crystal, system, theory, remark, "log10 of the net rate per site in s⁻¹, ignoring competing reactions (150 °C)", "log10 of the net rate per site in s⁻¹, ignoring competing reactions (250 °C)", "log10 of the net rate per site in s⁻¹, ignoring competing reactions (350 °C)"
bare Cu(111), "reaction Ru(dmbd)(CO)3 → Ru(dmbd)(CO)2* + CO* (Ru(dmbd)(CO)3 = tricarbonyl(2,3-dimethylbutadiene)ruthenium) at a full inhibitor layer of butanethiol (bound by BuSH → C4H9S* + ½ H2; 6.1 per nm²), less one molecule per cell,, 1.48 nm² cell, gas at 10 Pa", transition-state theory on rev-vdW-DF2//r2SCAN+rVV10, "not checked against measurements; a higher saddle may lie on the way; from a constrained structure, not a true saddle; the inhibitors move aside, over an unknown barrier; the product can fall back, so it assumes a further step that takes 1 s; the top may be a constrained point on the way into the layer; with estimated vibrations", -33.6, -28.3, -26.3
bare Mo(110), "reaction MoCp2H2 → MoH(C5H5)2* + H* (MoCp2H2 = bis(cyclopentadienyl)dihydridomolybdenum) at a full inhibitor layer of (dimethylamino)trimethylsilane (bound by SiMe3(NMe2) → SiC5H14N* + ½ H2; 2.0 per nm²), 1.54 nm² cell, gas at 10 Pa", transition-state theory on r2SCAN+rVV10, "not checked against measurements; from a constrained structure, not a true saddle; the inhibitors move aside, over an unknown barrier; the top may be a constrained point on the way into the layer; with estimated vibrations", -4.8, -4.1, -3.6